Compound  System  Functional  Remark  Result
free-standing (111) slab of nonpolar orthorhombic (Pbcn) ZrO2 with 2 cation layers  indices based on a 5.0 × 5.6 × 5.2 Å unit cell, bare surfaces  r2SCAN+rVV10  not checked against measurements; the Pbcn crystal isn't quite a minimum; it may have no barrier to the lower form; only metastable  ⟨q_Bader⟩ of cations in cation layer 1 (surface layer = 1, average of both faces) 2.63 e
a free-standing (111) film of 8 cation layers cut from monoclinic (P21/c) HfO2  in-plane lattice relaxed, with areas as cut, bare  r2SCAN+rVV10  not checked against measurements  ⟨q_Bader⟩ of cations in cation layer 1 (surface layer = 1, average of both faces) 2.62 e; ⟨q_Bader⟩ of cations in cation layer 2 (surface layer = 1, average of both faces) 2.65 e; ⟨q_Bader⟩ of cations in cation layer 3 (surface layer = 1, average of both faces) 2.65 e; ⟨q_Bader⟩ of cations in cation layer 4 (surface layer = 1, average of both faces) 2.65 e
free-standing slab model of the anatase (I41/amd) TiO2 (112) surface containing 6 cation layers  each surface carrying 3 added HF per 29 Å²  r2SCAN+rVV10  not checked against measurements  ⟨q_Bader⟩ of cations in cation layer 1 (surface layer = 1, average of both faces) 2.41 e; ⟨q_Bader⟩ of cations in cation layer 2 (surface layer = 1, average of both faces) 2.36 e; ⟨q_Bader⟩ of cations in cation layer 3 (surface layer = 1, average of both faces) 2.36 e
substrate-free Hf0.5Zr0.5O2 film 6 cation layers thick, cut parallel to the (101) plane of the tetragonal P42/nmc crystal  orientation given in the axes of a 3.6 × 3.6 × 5.2 Å cell, Hf planes alternating with Zr planes, both faces clean  r2SCAN+rVV10  not checked against measurements  ⟨q_Bader⟩ of cations in cation layer 1 (surface layer = 1, average of both faces) 2.67 e; ⟨q_Bader⟩ of cations in cation layer 2 (surface layer = 1, average of both faces) 2.69 e; ⟨q_Bader⟩ of cations in cation layer 3 (surface layer = 1, average of both faces) 2.69 e
a free-standing (0001) film of 8 cation layers cut from α (corundum, R-3c) Al2O3  indexed on a 4.8 × 4.8 × 13.0 Å cell, at -2% biaxial strain, bare  r2SCAN+rVV10  not checked against measurements  ⟨q_Bader⟩ of cations in cation layer 1 (surface layer = 1, average of both faces) 2.48 e; ⟨q_Bader⟩ of cations in cation layer 2 (surface layer = 1, average of both faces) 2.52 e; ⟨q_Bader⟩ of cations in cation layer 3 (surface layer = 1, average of both faces) 2.52 e; ⟨q_Bader⟩ of cations in cation layer 4 (surface layer = 1, average of both faces) 2.52 e
a free-standing (100) film of 6 cation layers cut from rutile (P42/mnm) SnO2  2×1 cell, with 1 NH3 taken up on each face per 30 Å² cell  r2SCAN+rVV10  not checked against measurements  ⟨q_Bader⟩ of cations in cation layer 1 (surface layer = 1, average of both faces) 2.48 e; ⟨q_Bader⟩ of cations in cation layer 2 (surface layer = 1, average of both faces) 2.59 e; ⟨q_Bader⟩ of cations in cation layer 3 (surface layer = 1, average of both faces) 2.60 e
10-cation-layer free-standing (110) slab of NaCl-type GaN (Fm-3m)  clean surface  r2SCAN+rVV10  not checked against measurements; it may have no barrier to the lower form; only metastable  ⟨q_Bader⟩ of cations in cation layer 1 (surface layer = 1, average of both faces) 1.43 e; ⟨q_Bader⟩ of cations in cation layer 2 (surface layer = 1, average of both faces) 1.71 e; ⟨q_Bader⟩ of cations in cation layer 3 (surface layer = 1, average of both faces) 1.73 e; ⟨q_Bader⟩ of cations in cation layer 4 (surface layer = 1, average of both faces) 1.73 e; ⟨q_Bader⟩ of cations in cation layer 5 (surface layer = 1, average of both faces) 1.73 e
6-cation-layer CeO2(100) slab (fluorite, Fm-3m) in vacuum  each surface carrying 3 added H2O per 29 Å²  r2SCAN+rVV10  not checked against measurements; some molecules are loosely bound and turn easily; sensitive to the arrangement of H  average cation Bader charge in cation layer 1 (counted from the surface with the higher vacuum level) 2.43 e; average cation Bader charge in cation layer 2 (counted from the surface with the higher vacuum level) 2.38 e; average cation Bader charge in cation layer 3 (counted from the surface with the higher vacuum level) 2.38 e; average cation Bader charge in cation layer 4 (counted from the surface with the higher vacuum level) 2.38 e; average cation Bader charge in cation layer 5 (counted from the surface with the higher vacuum level) 2.38 e; average cation Bader charge in cation layer 6 (counted from the surface with the higher vacuum level) 2.43 e